Simulation summary

Q: What does r2SCAN+rVV10//rev-vdW-DF2 give for HI* on Mo(110) at an acac precoverage of 2.3 nm⁻² (1.75 nm² cell, acac: acetylacetonate) (remark: the same calculation in rev-vdW-DF2 missed its lab check on clean surfaces; an adsorbed state may be short-lived; the layer has a lower arrangement that the search missed; the clean surface's cell may differ in width)?
A: The ΔE_ads relative to the clean surface (positive = weaker adsorption) is 0.49 eV.

Task: estimate the RPBE//rev-vdW-DF2 result for Al(C2H5)3 adsorbed on Al/Ni-terminated NiAl(110) precovered with 2.4 dmap per nm² (1.64 nm² cell, dmap: 1-dimethylamino-2-propoxide) (remark: the same calculation in rev-vdW-DF2 missed its lab check on clean surfaces; it may split as it lands; the layer has a lower arrangement that the search missed; the clean surface's cell may differ in width; it binds differently on the clean surface).
Answer: ΔE_ads relative to the clean surface (positive = weaker adsorption) 0.21 eV

Task: estimate the optB88-vdW//rev-vdW-DF2 result for Ru(PhEt) adsorbed on Ru(10-15) precovered with 13.3 O per nm² (1.35 nm² cell, PhEt: ethylbenzene) (remark: the same calculation in rev-vdW-DF2 missed its lab check on clean surfaces; an adsorbate's ring lies on the surface, and has nearly left its metal; the search may have missed a lower arrangement of the layer; it binds differently on the clean surface).
Answer: ΔE_ads relative to the clean surface (positive = weaker adsorption) 1.27 eV

Q: What does RPBE//rev-vdW-DF2 give for SiH3SiH2SiH2 adsorbed on Si-terminated NbSi2(10-12) precovered with 7.8 CH3O per nm² (1.53 nm² cell) (remark: the same calculation in rev-vdW-DF2 missed its lab check on clean surfaces; the surface itself rearranges; the layer rearranges into a higher form than its reference, and a lower one may exist; an adsorbed state may be short-lived)?
A: The ΔE_ads relative to the clean surface (positive = weaker adsorption) is 2.37 eV.

Q: What does rev-vdW-DF2 give for the AlH(CH₃)₂ adsorbate on the Al termination of RuAl(100) with an existing CO adlayer (11.2 CO nm⁻²) (slab cell with a surface area of 1.07 nm²) (remark: this method missed its lab check on clean surfaces; an adsorbed state may be short-lived; it binds differently on the clean surface)?
A: The ΔE_ads relative to the clean surface (positive = weaker adsorption) is 1.70 eV.

Q: What does r2SCAN+rVV10//rev-vdW-DF2 give for SiH₃SiH₂ on Si-terminated Mo₃Si(110) with 5.9 I atoms per nm² preadsorbed (slab cell with a surface area of 1.35 nm²) (remark: the same calculation in rev-vdW-DF2 missed its lab check on clean surfaces; an adsorbate has partly split)?
A: The ΔE_ads relative to the clean surface (positive = weaker adsorption) is 2.09 eV.

Task: estimate the r2SCAN+rVV10//rev-vdW-DF2 result for HCHO* on Rh(111) at an acac precoverage of 1.9 nm⁻² (1.57 nm² cell, acac: acetylacetonate) (remark: the same calculation in rev-vdW-DF2 missed its lab check on clean surfaces; the slab's lower magnetic state isn't used; the clean surface's cell may differ in width).
Answer: ΔE_ads relative to the clean surface (positive = weaker adsorption) 0.03 eV

Task: estimate the RPBE//rev-vdW-DF2 result for Si3H8 adsorbed on Si-terminated C54-TiSi2(111) precovered with 3.9 (Cp) per nm² (slab cell with a surface area of 1.82 nm²) (remark: the same calculation in rev-vdW-DF2 missed its lab check on clean surfaces; it may split as it lands; an adsorbed state may be short-lived; the layer has a lower arrangement that the search missed; the clean surface's cell may differ in width; it binds differently on the clean surface).
Answer: ΔE_ads relative to the clean surface (positive = weaker adsorption) -0.09 eV

Task: estimate the r2SCAN+rVV10//rev-vdW-DF2 result for SiH2I adsorbed on Ni-terminated δ-Ni2Si(100) (axes b < a < c) precovered with 13.4 Si per nm² (1.05 nm² cell) (remark: the same calculation in rev-vdW-DF2 missed its lab check on clean surfaces; the surface itself rearranges; a pose with a barely broken bond is lower; an adsorbed state may be short-lived).
Answer: ΔE_ads relative to the clean surface (positive = weaker adsorption) 1.21 eV

Task: estimate the rev-vdW-DF2 result for Al(CH₃)₂ on Al-terminated θ-CuAl₂(001) at a dmap precoverage of 2.2 per nm² (1.83 nm² cell, dmap: 1-dimethylamino-2-propoxide) (remark: this method missed its lab check on clean surfaces; the surface itself rearranges; the clean surface's cell may differ in width).
Answer: ΔE_ads relative to the clean surface (positive = weaker adsorption) 0.09 eV

Task: estimate the RPBE//rev-vdW-DF2 result for Si₂H₆ on Co/Si-terminated CoSi(100) with preadsorbed acac (2.6 nm⁻²) (1.56 nm² cell, acac: acetylacetonate) (remark: the same calculation in rev-vdW-DF2 missed its lab check on clean surfaces; the surface itself rearranges; the layer rearranges into a higher form than its reference, and a lower one may exist; it may split as it lands; an adsorbed state may be short-lived; the clean surface's cell may differ in width).
Answer: ΔE_ads relative to the clean surface (positive = weaker adsorption) 1.56 eV

Task: estimate the optB88-vdW//rev-vdW-DF2 result for N2H4 adsorbed on Ir(211) precovered with 1.6 (EtCp) per nm² (1.82 nm² cell) (remark: the same calculation in rev-vdW-DF2 missed its lab check on clean surfaces; the clean surface's cell may differ in width).
Answer: ΔE_ads relative to the clean surface (positive = weaker adsorption) 0.43 eV

Task: estimate the RPBE//rev-vdW-DF2 result for SiH₃Cl* on acac-precovered Si-terminated CoSi₂(111) (3.4 acac per nm²) (1.49 nm² cell, acac: acetylacetonate) (remark: the same calculation in rev-vdW-DF2 missed its lab check on clean surfaces; the layer has a lower arrangement that the search missed; the clean surface's cell may differ in width).
Answer: ΔE_ads relative to the clean surface (positive = weaker adsorption) -0.02 eV

Q: What does r2SCAN+rVV10//rev-vdW-DF2 give for SiH3SiH2SiH2 adsorbed on Si-terminated IrSi(011) (axes b < a < c) precovered with 5.1 F per nm² (1.57 nm² cell) (remark: the same calculation in rev-vdW-DF2 missed its lab check on clean surfaces; an adsorbate has partly split; an adsorbed state may be short-lived)?
A: The ΔE_ads relative to the clean surface (positive = weaker adsorption) is 0.66 eV.

Q: What does optB88-vdW//rev-vdW-DF2 give for Ta(CH3)3Cl2 adsorbed on Al-terminated Al3Ta(110) precovered with 17.9 Ta per nm² (1.4 nm² cell) (remark: the same calculation in rev-vdW-DF2 missed its lab check on clean surfaces; it may split as it lands; it binds differently on the clean surface)?
A: The ΔE_ads relative to the clean surface (positive = weaker adsorption) is -4.68 eV.

Q: What does RPBE//rev-vdW-DF2 give for WCl₆ on Si-terminated tetragonal WSi₂(112) with 6.4 preadsorbed Cl atoms per nm² (slab cell with a surface area of 1.24 nm²) (remark: the same calculation in rev-vdW-DF2 missed its lab check on clean surfaces; the surface itself rearranges; it may split as it lands; a ligand has nearly left the adsorbed molecule; an adsorbed state may be short-lived; the layer has a lower arrangement that the search missed; may include a further rebuilding of the surface)?
A: The ΔE_ads relative to the clean surface (positive = weaker adsorption) is 1.81 eV.